Experimentally, NaF (Fm-3m) has a band gap of 11.5 eV. When rock-salt NaF (Fm-3m) is calculated with HSE06, the theoretical min. direct gap is 8.501 eV.